Formula; Symmetry; Case; Method; Theoretical smallest direct gap [eV]; experiment
rhombohedral Ga2S3; R-3c; -; r2SCAN+SOC; 1.237; Ga2S3 (Cc): band gap = 2.8 eV
triclinic InPO2S2; P1; lattice fixed to that of GaPO2S2; HSE06; 4.159; -